At the RPBE level, a 5-atom Au cluster on TiN(111) capped by 1 ML F occupying the N sites of the following layer (most stable cluster geometry obtained, surface reaction not included) (remark: the same calculation in r2SCAN+rVV10 missed its lab check; the intact adatom is only metastable; a larger cell may hold a lower, longer shape; the program warned about an electronic state; a cluster changed between flat and heaped in this method; the heaped form may be barely stable, or a saddle; an idealized termination) shows an energy released per atom when isolated adatoms aggregate into the cluster (positive if exothermic) of 1.40 eV. According to r²SCAN+rVV10, originally bare ZrN(100) in which 2.4 N per nm² were replaced by 2 O apiece (surface unit cell of 0.84 nm²) (remark: a rebuilt layer, which a real surface needn't reach; from a provisional projection) has an ICOHP(O-Zr), mean for added O bonded to 4 Zr of -3.09 eV and an avg. O-Zr bond order from ICOBI, added O on 4 Zr of 0.39. According to BEEF-vdW on rev-vdW-DF2 geometries, an ordered monolayer of the thiol C12H10S (R-SH → RS* + ½ H2, R = biphenyl-4-yl) on bare Al(111) substrate (areal density 3.63 nm⁻², 1-molecule supercell) (remark: not checked against measurements; a thicker slab binds a little more weakly) has a ΔE_rxn per molecule (vs uncoated surface + gas, negative if favourable) of -1.40 eV. According to PBE0-D3(BJ)//ωB97X-D3(BJ) (ωB97X-V for some structures), the reactant adduct in the vapor-phase protolysis step RuOF4 + H2O2 → RuO(OOH)F3 + HF (S = 0) (remark: not checked against measurements) has a relative enthalpy at 298 K (vs. separated reactants) of -42.8 kJ/mol. At the LAK on r²SCAN geometries level, an O atom (bonded to 3 In and 1 Zn; 3.09 Å from the defect) at an O vacancy holding two H (charge 0; as two H on metals; the missing O was bonded to 2 In and 2 Zn; nearest metals In at 2.2 Å, In at 2.2 Å, Zn at 2.4 Å, Zn at 3.1 Å and Zn at 3.1 Å) in amorphous InGaZnO_x (In/Ga/Zn molar ratio 2/1/3) (remark: such values missed their lab check; a learned potential made the glass) shows an electric quadrupole coupling constant C_Q of the O-17 nucleus of 4.00 MHz. According to HISS, H interstitial near SiO2 on both polar faces of GaN (1.6 Å into the amorphous SiO2 from interface 1, the Ga face, (0001), of GaN against SiO2, bonded to 1 O at charge +1, bonded to 1 Ga at charge -1, Fermi level at the VBM of GaN, against H2 molecules) (remark: one site in one model; not checked against measurements) has a formation energy of the defect with charge q = +1 of -3.01 eV and a formation energy of the defect with charge q = -1 of 2.79 eV. According to PBEsol on HSE06 geometries, the F(O)–Ti(Hf) pair in ordered Hf0.5Zr0.5O2 in #7 (polar orthorhombic phase, Hf and Zr in alternate (001) planes, charge +2, spin 1/2, on the O site with 1 Hf and 2 Zr at a mean 2.11 Å, about C1 symmetry, nucleus: O with 1 Ti at 2.10 Å, 1 Hf at 2.16 Å, 1 O at 2.22 Å and 1 Zr at 2.36 Å, with the most spin) has a Fermi contact hyperfine coupling a_iso of ¹⁷O of -39.8 MHz, an axial component of the ¹⁷O hyperfine tensor, (A∥ − A_iso)/2 of -74.5 MHz, an oxygen-17 quadrupole coupling constant (QCC) of -6.33 MHz and a Voronoi spin population of the atom of 0.489 electrons. At the rev-vdW-DF2 level, an ordered monolayer of the phosphonic acid C6H7O3P (R-PO(OH)2 → RPO3H* + ½ H2, R = phenyl) on pristine Ta-terminated θ-TaN (0001) surface (areal density 4.48 nm⁻², 2-molecule supercell) (remark: not checked against measurements) shows a surface work function prior to functionalisation of 5.27 eV.